Compound	Space group	System	Method	Remark	Surface energy [J/m^2]	measured
AlBN2	R3m	(11-20)-oriented surface, 4.3 Å thin film	MACE-MPA-0 (machine-learned potential)	-	1.27	-
CuGaAsCl	Cc	(010)-oriented surface, 3.9 Å thin film	PBE+D4	doubtful: it includes the strain energy of another functional's geometry	0.34	-
MnP-type nickel monosilicide	Pnma	(001)-oriented surface, 8.4 Å thin film	DFT (PBE)	-	1.88	-
anatase-type zirconium dioxide	-	(110)-oriented surface, 4.2 Å thin film	DFT (PBE)	doubtful: it includes the strain energy of another functional's geometry	1.66	ZrO2 (amorphous): mean surface energy = 0.5 J/m² (surface in air, drop solution calorimetry)
ReRu	P-3m1	(10-10)-oriented surface, 4.8 Å thin film	DFT (LDA)	doubtful: it includes the strain energy of another functional's geometry	3.39	-
niobium phosphide	I41md	(110)-oriented surface, 5.9 Å thin film	DFT (r2SCAN)	-	2.25	-
FeB-type lanthanum monosilicide	-	(001)-oriented surface, 5.9 Å thin film	DFT (LDA)	-	1.18	-
HfTiC2	R-3m	(10-10) surface, 3.7 Å film	PET-OMat-S (machine-learned potential)	-	2.74	-
Ti2SnGeO8	Immm	(010)-oriented surface, 9.8 Å thin film	DFT (LDA)	doubtful: it includes the strain energy of another functional's geometry	1.35	-
α-cristobalite germania	-	(001)-oriented surface, 11.0 Å thin film	DFT (LDA)	-	1.79	-
Mg3Se2S	Cmc21	(010)-oriented surface, 3.6 Å thin film	PET-OMat-S (machine-learned potential)	-	0.35	-
Nb3CN2	P-6m2	(11-20)-oriented surface, 7.5 Å thin film	SevenNet-l3i5 (machine-learned potential)	-	2.58	-